- MgO(100) slab, bare before O was replaced by 2 Cl at 2.8 per nm², recoil ejection of Mg from the surface, θ = 0° kick along the outward normal to Mg, anchored by 1 Mg-O and 3 Mg-Cl bonds, 0.40 Å below the highest atom, 1.41 nm² cell, 0 K: r2SCAN molecular dynamics (remark: not checked against measurements) threshold recoil energy 10.6 eV, ratio of the recoil energy threshold to the removal energy with atoms held fixed 1.08
- gas-phase dissociative ionization e⁻ + LaCl3(PMe3) → LaCl2(PMe3) + Cl⁺ + 2 e⁻: PBE0-D3(BJ)//ωB97X-D3(BJ) (remark: not checked against measurements) thermodynamic threshold (T = 0 K) 18.52 eV
- 3C-SiC [F-43m], Li on C's site, charge +1, 2 unpaired electrons, Li relaxed off the site, like an interstitial beside a vacancy, no free-carrier scattering, 1e20 defects/cm³: HSE06 (partly with r2SCAN force constants) + T-matrix and Boltzmann transport (remark: the same calculation in r2SCAN missed its lab check on dopants that give free carriers; the defect's scattering is probably a little low; leaves out scattering by the defect's spin or reorientation; from a small supercell, whose images affect the defect strongly; rough, as a distortion around the defect is nearly unstable) mean defect-induced phonon scattering rate at 2 THz 1100 ns⁻¹, mean defect-induced phonon scattering rate at 3 THz 74 ns⁻¹, mean defect-induced phonon scattering rate at 4 THz 210 ns⁻¹, mean defect-induced phonon scattering rate at 6 THz 190 ns⁻¹, mean defect-induced phonon scattering rate at 8 THz 170 ns⁻¹, mean defect-induced phonon scattering rate at 12 THz 140 ns⁻¹
- monoclinic HfO2 [P21/c], Sn on Hf's site next to W on Hf's site, charge 0, spin 1, about C1 symmetry, nucleus: O with 1 W at 2.02 Å and 2 Hf at 2.06 to 2.15 Å, 2.02 Å from the atom with the most spin: r2SCAN on HSE06 geometries (remark: in a test radical the isotropic part was over 25% off the all-electron value) ¹⁷O Fermi contact term -4.32 MHz, anisotropic part b of the ¹⁷O hyperfine interaction (A∥ = a_iso + 2b) -2.06 MHz
- rutile (TiO2), Ni on the Ti site, overall spin moment 2 μB when the defect charge is +2, 1 μB when it is +1: HISS (remark: the same atoms are lower as another defect; the spin is unsure; one charge is never the lowest (negative U); depends on the cell's size; the host also self-traps holes; such barriers missed their lab check, and real ones can be far lower) height of the crossing point above the initial-state minimum in the configuration coordinate diagram, hole capture at q = +1 0.03 eV, non-radiative hole-capture barrier by Marcus theory, starting from charge state +1 0.02 eV
- rutile SnO2 [P42/mnm, tetragonal], Ag hopping between interstitial positions, path: the lowest for long-range travel along one line, charge +2: HSE06 hybrid DFT (remark: the supercell may bias an open shell's anisotropy; not checked against measurements) lowest principal component of the activation elastic dipole tensor, transition state minus the orientation average of the ground state (positive if the crystal expands) -1.6 eV, intermediate principal value of the saddle-point elastic dipole tensor relative to the orientation-averaged ground state (positive = expansive) -0.2 eV, ΔP_max, largest principal elastic dipole of the transition state after subtracting the orientation-averaged ground-state dipole (positive for dilatation of the crystal) -0.2 eV
- pristine Co(0001), band of the antisymmetric Co-O stretch of O bonded to three Co (2 modes per cell) at the reacting site after the step MoO2Cl2 → MoOCl2* + O*, computational cell 0.8 nm² in area: r2SCAN+rVV10 (remark: not checked against measurements; the product may have lower forms) integrated IR absorption intensity per cell, polarised along the surface normal 0.0 km/mol
- HF-exposed fluorinated α-Al2O3(0001) (starting surface 15.3 bridging F/nm², HF uptake 4.4 per nm²), periodic surface cell, 1.37 nm² in area: HSE06//r2SCAN+rVV10 (remark: a rebuilt layer, which a real surface needn't reach) change in the vacuum level from the unmodified surface, with potentials aligned deep in the slab 0.19 eV
- Ir(111), with a quarter layer of O in fcc hollows (2×2), surface O atom (bonded to Ir, and to C and Ir of the adsorbate; 0.8 Å above the adsorbate-free surface's top heavy atom) beside intact adsorbed (1,3-cyclohexadiene)(methylcyclopentadienyl)iridium, coverage 0.98 per nm²: r2SCAN+rVV10 (remark: partly dissociated, with a bond stretched by over 18%; a bond of the surface opens) interatomic distance between bonded O and Ir atoms 2.07 Å, O–C bond length to the adsorbate 1.45 Å, O–Ir bond length to the adsorbate 2.12 Å
- beta-Si3N4 [P63/m], interstitial Ir, charge +1, spin 1, about S6 symmetry, nucleus: Si with 4 N at 1.71 to 1.76 Å, 2.81 Å from the atom with the most spin, mean of 6 alike: HSE06 hybrid DFT (remark: the isotropic part lacks core polarization) ²⁹Si HFC Axx (principal value of smallest magnitude) -0.37 MHz, intermediate-magnitude principal value of the ²⁹Si hyperfine tensor 1.14 MHz, ²⁹Si principal hyperfine coupling constant of largest magnitude 1.18 MHz
- O diffusion along the coincidence interface of W(001) with TiN(001), 8:9 surface unit cells, twist angle 45°, in-plane strain in TiN of -0.2% and -0.2%: DFT (PBEsol) (remark: the same calculation in r2SCAN missed its lab check; an idealized interface) activation energy for diffusion along [010] (including any defect formation energy) 1.64 eV, activation energy for diffusion along [-100] (including any defect formation energy) 1.64 eV, activation energy in the easiest direction minus the bulk value 1.44 eV, difference between grain-boundary and bulk activation energies plus segregation energy (lowest-barrier direction) -2.28 eV
- InGaZnO4 [P2/m, monoclinic], N–vacancy defect pair (N_{O}–V_{In}), Ga and Zn ordered in rows, charge -1, spin 1/2, on the In site with 6 O at a mean 2.19 Å and the O site with 1 Ga and 3 In at a mean 2.15 Å, about C1 symmetry, nucleus: O with 2 Ga at 1.88 to 1.95 Å and 2 Zn at 2.00 to 2.25 Å, 2.72 Å from the atom with the most spin: HSE06 hybrid DFT (remark: this charge is never the stable one) smallest-magnitude principal value of the ¹⁷O hyperfine tensor -10.9 MHz, ¹⁷O principal hyperfine coupling constant (middle by magnitude) -11.1 MHz, ¹⁷O A-tensor eigenvalue of largest magnitude -24.8 MHz, core-polarization contribution to the ¹⁷O isotropic hyperfine coupling constant 3.38 MHz
- ordered Hf0.5Zr0.5O2 [Pc, monoclinic], F–Mg defect pair (F_{O}–Mg_{Hf}), polar orthorhombic phase, Hf and Zr in alternate (001) planes, charge 0, spin 1/2, on the O site with 1 Hf and 2 Zr at a mean 2.11 Å, about C1 symmetry, nucleus: F with 2 Zr at 2.11 to 2.25 Å and 1 Mg at 2.28 Å, part of the defect, 3.03 Å from the atom with the most spin: PBEsol on HSE06 geometries (remark: this charge is never the stable one) Voronoi spin population of the atom 0.001 electrons
- wurtzite ZnO [P63mc, hexagonal], Cr on the Zn site, charge +1, spin 3/2, about Cs symmetry, nucleus: Zn with 4 O at 1.95 to 2.03 Å, 3.29 Å from the atom with the most spin, mean of 2 alike: HSE06 hybrid DFT (remark: the isotropic part lacks core polarization) ⁶⁷Zn Fermi contact parameter a 2.48 MHz, ⁶⁷Zn anisotropic hyperfine constant b (A∥ = a + 2b) 0.20 MHz
- aqueous AlF2(H2O)-OAl(OH)2(H2O) + HF2⁻ reaction (Al–O cleavage, Al2O3 cluster model), microsolvated by 3 extra waters, 1 mol/L etchant, metal binds the entering ligand first: r2SCAN-D4/SMD//B3LYP-D4 (remark: this method missed its lab check; the change with temperature is unreliable; the metal has fewer neighbors than in many solids, so may react far more easily than its film; the metal may hold too few waters; ωB97M-V's barriers on metals are below measured ones; forms with a further bridge, which can be much lower, were left out) log10(k_Eyring/s⁻¹) per bond at 80 °C with 1 mol/L etchant 7.7
- clean Si0.5Ge0.5(100)-p(2×2) with asymmetric dimers after uptake of 6.5 HF/nm², removal of one surface atom as SiF4(g), periodic surface cell, 1.23 nm² in area: rev-vdW-DF2//r2SCAN+rVV10 (remark: not checked against measurements; a rebuilt layer, which a real surface needn't reach; an upper bound; one random arrangement of the alloy) E_removal (easiest site found, any ligands from the surface) 1.92 eV
- gas-phase CH3OH activation by NiCl2 through oxidative addition to yield NiH(CH3O)Cl2: ωB97M-V//ωB97X-D3(BJ) (remark: this method missed its lab check on transition metals' reaction enthalpies; a species has a lower, rearranged form; a species is a high-lying triplet, not what would really form) molar reaction enthalpy ΔrH at T = 298 K 224.6 kJ/mol, Gibbs free energy of reaction at 100 °C and 1 bar 270.6 kJ/mol, Gibbs free energy of reaction at 200 °C and 1 bar 283.3 kJ/mol, Gibbs free energy of reaction at 300 °C and 1 bar 295.7 kJ/mol, Gibbs free energy of reaction at 400 °C and 1 bar 307.9 kJ/mol
- amorphous GaZnO_x (Ga/Zn = 1/1), O atom (neighbours Ga at 1.93 Å (which has 4 O), Zn at 1.99 Å (4 O), Ga at 2.06 Å (3 O), Ga at 2.19 Å (5 O); 3.43 Å from the defect) at an O vacancy holding one H (charge 0; as H on metal; the missing O was bonded to 2 Ga and 1 Zn; nearest metals Ga at 1.8 Å, Ga at 1.8 Å, Ga at 3.5 Å, Zn at 3.6 Å and Zn at 3.6 Å): r2SCAN meta-GGA (remark: a learned potential made the glass; this form is never the stable one in HSE06) s-projected atomic spin population (PAW sphere) 0.012 electrons, p component of the local spin magnetization in the PAW sphere 0.072 electrons
- diamond cubic Si [Fd-3m, cubic], S–Se defect pair (S_{Si}–Se_{Si}), overall spin moment 0 μB when the defect charge is +2, 1 μB when it is +1: r2SCAN meta-GGA (remark: such barriers missed their lab check, and real ones can be far lower) non-radiative electron-capture barrier by Marcus theory, starting from charge state +2 1.32 eV, height of the crossing point above the initial-state minimum in the configuration coordinate diagram, hole capture at q = +1 1.65 eV, non-radiative hole-capture barrier by Marcus theory, starting from charge state +1 2.10 eV
- Ru [P63/mmc], free-standing 1.17 nm thick (10-10) film, 10 atomic layers, both faces Ru-terminated and cut 0.78 Å above the next layer, with 8.7 Cl atoms/nm² adsorbed in an ordered layer on the top face, 300 K, current along [1-210], by projection on atomic spheres: r2SCAN meta-GGA (remark: magnetic here, unlike the bulk, perhaps spuriously; functionals differ widely on its moments; the adsorbed atoms are so close that they probably repel and overlap) ballistic conductance projected onto layer 6 from the top, normalized to the total 8.2 %, ballistic conductance projected onto layer 7 from the top, normalized to the total 7.7 %, ballistic conductance projected onto layer 8 from the top, normalized to the total 9.2 %, ballistic conductance projected onto layer 9 from the top, normalized to the total 11.1 %, ballistic conductance projected onto layer 10 from the top, normalized to the total 10.9 %
- Ga vacancy near the Al2O3/Ga-terminated GaAs(001) interface, 9.0 Å into the GaAs from interface 2, the lower cation-terminated (001) face of GaAs against Al2O3, at a site bonded to 4 As: r2SCAN meta-GGA (remark: one site in one model; the same calculation in HSE06 missed its lab check) U_eff (q = -2) 0.36 eV
- diffusion of the pair of substitutional W and a vacancy on Si sites along the (011) twin boundary in MnP-type NiSi: r2SCAN meta-GGA (remark: not checked against measurements) energy of the defect at the boundary minus that of the same defect in bulk NiSi -0.65 eV
- gaseous CuBr, name: copper monobromide: G0W0@ωB97X-D3(BJ)//ωB97X-D3(BJ) (remark: not checked against measurements) ionisation energy of occupied level 1, counted from the highest, degenerate levels grouped 9.5 eV, ionisation energy of occupied level 2, counted from the highest, degenerate levels grouped 10.1 eV, ionisation energy of occupied level 3, counted from the highest, degenerate levels grouped 11.2 eV, ionisation energy of occupied level 4, counted from the highest, degenerate levels grouped 11.6 eV, ionisation energy of occupied level 5, counted from the highest, degenerate levels grouped 12.0 eV, ionisation energy of occupied level 6, counted from the highest, degenerate levels grouped 22.6 eV
- Ga2O3 in the amorphous phase, O atom (bonded to 3 Ga at 1.82 to 1.93 Å) (the 2nd highest in coupling of 3 such), undefected host, quenched structure no. 5: HSE06 on r2SCAN geometries (remark: such values missed their lab check; a learned potential made the glass) electric quadrupole coupling constant C_Q of the O-17 nucleus 5.54 MHz
- aqueous Si(OH)2F-OSiH3 + HF2⁻ reaction (Si–O cleavage, SiO2 cluster model), 1 extra explicit H2O, 1 M etchant, associative mechanism: LC-ωPBE-D3(BJ)/SMD//B3LYP-D4 (remark: this method missed its lab check; with so few waters the separated reactants lie too high, so the etchant seems too reactive) G(reactant complex) − G(separated reactants) at 25 °C 7.8 kJ/mol, ΔG of TS1 for Si-F bond formation at 25 °C with respect to the separate reactants 29.3 kJ/mol, Gibbs free energy of the intermediate (adduct) relative to the separated reactants at 25 °C 13.3 kJ/mol, G(TS2) − G(separated reactants) for Si–O bond breaking with H transfer at 25 °C 40.0 kJ/mol, G(product complex) − G(separated reactants) at 25 °C -5.7 kJ/mol
- a bilayer of α-In2Se3-type Al2Se3 (fourfold side down) sliding from AbBcA BaAcB to AbBcA CbBaC stacking, sites lettered from the bottom, anions in capitals: DFT-LDA (remark: not checked against measurements; rough, as the gap is nearly or fully closed) change in the electrostatic potential step (top vacuum minus bottom vacuum) 15.2 mV, 2D switchable OOP polarization (half the absolute change in dipole moment per area) 0.067 pC/m, peak interlayer shear stress (out of AbBcA BaAcB stacking) 279 MPa
- clean titanium (0001) surface, ordered monolayer of the amine C18H39N (R-NH2 → RNH2*, R = octadecyl), 3.85 molecules per square nanometre, with 2 in the computational cell: r2SCAN+rVV10 on rev-vdW-DF2 geometries (remark: not checked against measurements; r2SCAN+rVV10's magnetism here may be an artefact) substrate work function before coating 4.62 eV
- amorphous Ga-Zn oxide (Ga:Zn = 5:1), Zn atom (bonded to 4 O; 3.88 Å from the defect) at an O vacancy holding one H (charge +1; as H on metal; the missing O was bonded to 3 Ga; nearest metals Ga at 1.6 Å, Ga at 1.9 Å, Ga at 2.3 Å, Ga at 3.2 Å and Ga at 3.6 Å): r2SCAN meta-GGA (remark: not checked against measurements; a learned potential made the glass; includes a lasting rearrangement of the glass; without the cell's charged background, about 0.2 eV higher per unit of positive charge; with the core hole its sign may differ) Zn 1s XPS binding energy shift (initial-state approximation) referenced to the mean of all Zn sites in the defect-free film -0.28 eV, initial-state Zn 1s core-level binding energy shift relative to the same atom in the defect-free structure -0.66 eV
- protolysis of Al(CH3CH(CH3)O)(CH3)F by HF in the gas phase, giving Al(CH3CH(CH3)O)F2 and CH4: transition-state theory with Eckart tunneling on ωB97M-V//ωB97X-D3(BJ) (remark: this method missed its lab check on rates; overstated, as the saddle lies below the reactants) log10(k∞/k_coll) at 100 °C -2.2, log10(k∞/k_coll) at 200 °C -2.6, log10(k∞/k_coll) at 300 °C -2.8, log10(k∞/k_coll) at 400 °C -3.0
- Ge dangling bond back-bonded to three Ge atoms near the Al2O3/Ge(001) interface, 0.6 Å into the Ge from interface 2, the lower (001) face of Ge against Al2O3, total charge 0, reaction: among the atoms of Ge• + HCl, a step that breaks O-Al, Al-Cl, O-H and Al-Cl and forms Ge-Cl, Ge-H and Al-O: HISS (remark: one path at one site in one model; not checked against measurements) energy of reaction (final minus initial state) 2.17 eV
- reconstructed a-SiO2 surface with F, one impact of a neutral 25 eV Xe atom, target at 0 K, bombarded at normal incidence, line of incidence 0.56 Å from F (1.4 Å below the surface) and 0.92 Å from Si (2.3 Å below), depth zero at the highest host atom, negative on the vacuum side: r2SCAN molecular dynamics (remark: the total energy wasn't well conserved; one trajectory, not a mean; a learned potential made the glass) kinetic energy (KE) of the bombarding particle after 85 fs 5.22 eV, kinetic energy (KE) of the bombarding particle after 191.8 fs 0.06 eV, kinetic energy (KE) of the bombarding particle after 317.8 fs 1.53 eV, kinetic energy (KE) of the bombarding particle after 473.8 fs 1.84 eV, kinetic energy (KE) of the bombarding particle after 590.8 fs 1.86 eV
- aqueous-phase [MoO(H2PO4)(OH)2(H2O)2], distorted octahedral, doublet, ligand bound by 1 phosphoryl O, protonated at phosphoryl O ×2; ligand, in any protonation state: phosphate: B3LYP-D4/C-PCM with no outer waters bond length r(O-H) at the H bearing the most positive charge 0.974 Å, zero-point vibrational energy 312.1 kJ/mol, molybdenum coordination number (CN) 6